Within ωB97M-V//r²SCAN+rVV10, the reaction H(g) + H* → H2(g) (abstraction by a radical) at a surface C atom on 4H-SiC (000$\bar{1}$) surface with all dangling bonds capped by H (0.98 nm² supercell) (remark: not checked against measurements) is found to have an adsorption energy before reaction (negative if bound) of 0.09 eV, a reaction energy (from the separated reactants to the separated products) of -0.04 eV, a reaction energy (from the separated reactants to the adsorbed products, before desorption) of -0.12 eV and a desorption energy of the gaseous product of 0.08 eV. Within r²SCAN-D4//PBE0-D3(BJ), the gas-phase reaction GaHF2 → GaF2 + H (remark: not checked against measurements) is found to have a bond dissociation enthalpy at 298 K of 324.5 kJ/mol. Within RPBE at r²SCAN's lattice, C on Al's site next to a vacancy of O in α-Al2O3 [R-3c] (charge +1, C1 symmetry, local vibrational mode: the highest of 2, mainly a stretch of O-C) (remark: its lab check passed, but had no case like this) is found to have a harmonic wavenumber of 1120 cm-1. Within r²SCAN ΔSCF on r²SCAN+rVV10 geometries, a surface O atom (bonded to 2 Si, and to Al of the adsorbate; 1.0 Å below the adsorbate-free surface's top heavy atom) beside intact adsorbed AlMe2(OiPr) on SiO$_{2}$ (amorphous, 4.1 surface OH per nm²) (areal coverage of 0.69 per square nanometer) (remark: its lab check passed, but had no case like this; one small patch, and a learned potential made the glass; the surface is metastable, as it has a lower form; at best metastable, as a reacted form is lower) is found to have a core-level O 1s binding energy (from the vacuum level of the adsorbate-free surface, calibrated to one measured line) of 537.70 eV, a core-level O 1s binding-energy shift (relative to the substrate's own line) of -0.50 eV, an initial-state part of the O 1s shift (relative to the substrate's own line) of -0.25 eV and a final-state (screening) part of the O 1s shift (relative to the substrate's own line) of -0.25 eV. perovskite CaTiO3 ((001) film at -3% biaxial strain, space group Pm, pseudocubic axes a ≤ b, single domain at 0 K and fixed strain) was studied in DFT-LDA (remark: the same calculation in r2SCAN+rVV10 missed its lab check; the cell is polar, so this may be a frozen ferroelectric's response; r2SCAN+rVV10 overestimates undoped CaTiO3's permittivity), where its permittivity between fields of ±1 MV/cm (normal to the film) equals 59.7, its polarization induced by 1 MV/cm (normal to the film, in the stiffer sense) equals 4.09 μC/cm² and its energy density stored at 1 MV/cm (normal to the film, in the stiffer sense) equals 1.96 J/cm³. Within optB88-vdW//rev-vdW-DF2, the CCH$_{2}$OH/Ir(111) adsorption system (remark: the same calculation in rev-vdW-DF2 missed its lab check) is found to have a formation energy (against CH4(g), H2O(g) and H2(g)) of 1.63 eV. The reaction Zn(CH3COO)2* → Zn vacancy + Zn(CH3COO)2(g) at a top Zn atom (originally bonded to 4 F and 1 O) on fluorinated wurtzite ZnO(10-10), with 11.9 F per nm² (1.34 nm² cell) was studied in ωB97M-V//r²SCAN+rVV10 (remark: not checked against measurements; the surface is metastable, as it has a lower form), where its desorption energy of the etch product equals 3.54 eV. An O atom (bonded to 2 In and 2 Ga; 3.99 Å from the defect) at interstitial H (charge -1; as H on metal; nearest metals Ga at 1.8 Å, In at 2.0 Å, Ga at 2.8 Å, Ga at 3.0 Å and Ga at 3.2 Å) in amorphous indium gallium zinc oxide with an atomic ratio of In:Ga:Zn = 2:3:1 was studied in HSE06 on r²SCAN geometries (remark: such values missed their lab check; a learned potential made the glass; usually not the lowest form at this charge), where its quadrupole coupling C_Q of ¹⁷O equals 2.28 MHz.